Calculations on AlMe3 adsorbed on GaN(10-10), with one OH on each top Ga and one H on each top N (molecular adsorption, coverage 1.01 nm⁻²) with r²SCAN+rVV10 (remark: not checked against measurements) yield an energy of adsorption from one-half of an isolated hexamethyldialuminum molecule of -0.99 eV. With rev-vdW-DF2, we obtain for B* on Al/Sc-terminated Al3Sc(111) (lowest-energy site at a coverage of 1.1 B/nm²) (remark: this method missed its lab check on pure metals) a reaction energy ΔE of BH3(g) → B(ads) + 3/2 H2(g) (ΔE < 0 exothermic) of -0.37 eV. Calculations on one HF molecule on free-standing monolayer h-BN with a divacancy with r²SCAN+rVV10 (remark: r2SCAN+rVV10 missed its lab check on the few such cases measured; the molecule can also react with the sheet) yield a physisorption energy (negative if bound) of -0.370 eV. Calculations on atomic H on the Si-terminated TaSi2(10-12) surface (1.0 H atoms/nm², most stable site) with r²SCAN+rVV10 on rescaled rev-vdW-DF2 geometries (remark: the same calculation in rev-vdW-DF2 missed its lab check on pure metals) yield an adsorption energy per H atom with respect to H2 gas (negative when exothermic) of -0.41 eV. Calculations on AlCl3 adsorbed on fluorinated hexagonal La2O3(0001), with 15.0 F per nm² (molecular adsorption, coverage 0.83 nm⁻²) with rev-vdW-DF2//r²SCAN+rVV10 (remark: not checked against measurements; one of several forms of this termination; the surface is metastable, as it has a lower form; a bond of the surface opens) yield an adsorption energy relative to ½ Al2Cl6 of -1.47 eV. With r²SCAN+rVV10, we obtain for AlCl3 adsorbed on bare Si(100), with buckled dimers (p(2×2)) (coverage 0.85 per nm², intact) (remark: this method missed its lab check) an adsorption energy relative to ½ Al2Cl6 of -1.50 eV. With rev-vdW-DF2//r²SCAN+rVV10, we obtain for the reaction GaCH3(g) → GaCH3* (adsorption of a growth species) on bare GaAs(110) (1.35 nm² surface cell) (remark: not checked against measurements) an adsorption energy (negative values indicate binding) of -1.63 eV. With RPBE-D3//r²SCAN+rVV10, we obtain for AlMe2Cl adsorbed on 4H-SiC(000-1), with one H on each top C atom (molecular adsorption, coverage 1.02 nm⁻²) (remark: not checked against measurements) an adsorption energy relative to half a free dimethylaluminium chloride molecule, [AlMe2Cl]2 of 0.07 eV.